Calculated properties

Q: What does r2SCAN meta-GGA give for alpha-ZnP2O6 (C2/c) (at 300 K)?
A: The frequency below which heat is carried in 100 nm grains (50%) is 117 cm-1 and the frequency below which heat is carried in 100 nm grains (90%) is 517 cm-1.

Q: What does r2SCAN meta-GGA give for MgSc2O4 (Fd-3m)?
A: The mean phonon frequency (Mg) is 314 cm-1, the mean phonon frequency (Sc) is 297 cm-1 and the mean phonon frequency (O) is 436 cm-1.

Task: estimate the r2SCAN meta-GGA result for triclinic LuWO4Cl (P-1, #2).
Answer: static permittivity 8

Q: What does r2SCAN+U and HSE06 give for orthorhombic Al2VO5 (Cmcm, #63)?
A: The electronic permittivity is 3.91, the ionic permittivity is 13.3, the refractive index is 1.98, the birefringence is 0.115, the reflectance below the gap is 0.108 and the electronic polarisability is 9.45 Å³ per formula unit.

Q: What does r2SCAN meta-GGA give for hexagonal perovskite Ba5Nb4O15?
A: The strongest Raman line is 758 cm-1, the strongest Raman line percent of area is 38, the strongest Raman line efficiency is 560 ×10⁻⁹ per cm per sr, the total Raman efficiency is 1500 ×10⁻⁹ per cm per sr and the mean electronic permittivity is 4.64.

Task: estimate the r2SCAN and HSE06 result for tetragonal EuCuSF (P4/nmm, #129).
Answer: static permittivity 13

Task: estimate the r2SCAN meta-GGA result for the O 1s core level of corundum-type indium oxide (reference: IrO2, in space group 136).
Answer: binding energy from the valence band top 527.72 eV, binding energy shift -2.28 eV, initial state part of the shift -3.56 eV and screening part of the shift 1.29 eV

Task: estimate the r2SCAN+rVV10 and r2SCAN result for rhombohedral ordered CdTe0.8S0.2 (R3m, #160).
Answer: largest shear thickness coupling k2 0.7 %, largest clamped film e31f 0.13 C/m² and largest harvesting figure 0.2 GPa